Computed values

1. orthorhombic Pb2TiSnO6 (lead titanium tin oxide) (space group Pmm2), +1% biaxial strain parallel to (001): GGA-PBE unit cell dimension a 4.074 Å, unit-cell edge length b 8.083 Å, cell length c 4.207 Å, mass density 8.113 g/cm³, average distance from each atom to its closest neighbor 2.070 Å, distance from tin to the closest atom in its first coordination shell 2.029 Å
2. monoclinic Ge2NbSi6W3 (space group Cm): GGA-PBEsol ΔEf -0.38 eV per atom